r2SCAN gives La9AlGe3S21 (space group R3, no. 146) a Ge 4p orbital occupancy per atom of 2.2, a S 3p orbital occupancy per atom of 4.7 and a band center ε_3p − E_VBM of occupied S states of -1.94 eV.
r2SCAN+rVV10 gives La2TeI2 (space group R-3m, no. 166) a hyperbolic spectral bandwidth Δ(ħω) of 0.95 eV and an average interband dielectric loss factor ε″ over the 800–2500 nm band of 3.9.
r2SCAN gives K3LiP2O7 (space group C2221) a formation enthalpy of -2.50 eV per atom.
r2SCAN+rVV10 gives LiTlO (space group Pmmn) a mean net atomic charge of Li from Bader analysis of 0.88 e, a mean net atomic charge of Tl from Bader analysis of 0.54 e and a mean net atomic charge of O from Bader analysis of -1.42 e.
r2SCAN gives Na3Li2AlSi2O8 (space group Cmce, no. 64) a mean net atomic charge of Na from Bader analysis of 0.88 e, a mean net atomic charge of Li from Bader analysis of 0.90 e, a mean net atomic charge of Al from Bader analysis of 2.57 e, a mean net atomic charge of Si from Bader analysis of 3.31 e and a mean net atomic charge of O from Bader analysis of -1.70 e.
r2SCAN+rVV10 predicts that C2H10Cl4CuN2 (space group P21/c) has a hole effective mass along the c axis of 1.1 m₀ and a hole effective mass along the b axis of 1.1 m₀.
r2SCAN+rVV10 gives BaRh2Bi2 (space group P2_1/m, no. 11) an elastic constant C44 of 26.4 GPa, an elastic constant C55 of 31.3 GPa, an elastic constant C66 of 16.9 GPa, an elastic constant C15 of 2.1 GPa, an elastic constant C25 of -3.4 GPa and an elastic constant C35 of -1.6 GPa.
r2SCAN predicts that Sr2NiPd3As4 (space group P-4m2, no. 115) has a mean atomic volume of 19.4 Å³/atom.